compound, case, method, remark, isotropic ¹H hyperfine coupling [MHz], principal ¹H hyperfine value (smallest in size) [MHz], principal ¹H hyperfine value (middle in size) [MHz], principal ¹H hyperfine value (largest in size) [MHz]
a-InGaZnO4 at a low density of 5.53 g/cm³, "H atom (neighbours Ga at 1.55 Å (which has 3 O); nearest O at 2.73 and 2.74 Å) at an O vacancy holding one H (charge 0; as H on metal; the missing O was bonded to 2 In and 1 Ga; nearest metals Ga at 1.7 Å, In at 2.6 Å, Ga at 2.9 Å, Zn at 3.2 Å and Ga at 3.5 Å)", DFT (r2SCAN), not checked against measurements; a learned potential made the glass; it may ionize in a larger cell; this form is never the stable one in HSE06, 14.6, 13.6, 14.3, 15.8
amorphous Ga2O3 (a-Ga2O3), "H atom (neighbours Ga at 1.71 Å (which has 3 O), Ga at 1.74 Å (4 O); nearest O at 2.50 and 2.58 Å) at an O vacancy holding one H (charge 0; as H on metal; the missing O was bonded to 3 Ga; nearest metals Ga at 1.8 Å, Ga at 1.8 Å, Ga at 1.9 Å, Ga at 3.1 Å and Ga at 3.7 Å)", DFT (r2SCAN), not checked against measurements; a learned potential made the glass; this form is never the stable one in HSE06, -0.8, 1.6, -1.8, -2.2
"amorphous mixed oxide of indium, gallium and zinc in the atomic proportions 1:1:2", "H atom (neighbours Zn at 1.78 Å (which has 5 O); nearest O at 2.14 and 2.38 Å) with the most spin in its sphere at interstitial H (charge 0; as H on metal; nearest metals Zn at 1.8 Å, Ga at 2.7 Å, Zn at 2.9 Å, In at 2.9 Å and In at 3.2 Å)", LAK on r2SCAN geometries, a learned potential made the glass; the structure isn't a minimum in HSE06; this form is never the stable one in HSE06, 1081, 1077, 1083, 1085
amorphous In-Ga mixed oxide with a molar In-to-Ga ratio of 1:5, "H atom (neighbours Ga at 2.18 Å (which has 4 O); nearest O at 2.46 and 2.51 Å) with the most spin in its sphere at interstitial H (charge 0; as H on metal; nearest metals Ga at 2.2 Å, Ga at 2.9 Å, In at 3.1 Å, Ga at 3.3 Å and Ga at 3.3 Å)", HSE06 on r2SCAN geometries, a learned potential made the glass; the structure isn't a minimum in HSE06; this form is never the stable one in HSE06, 1347, 1343, 1346, 1353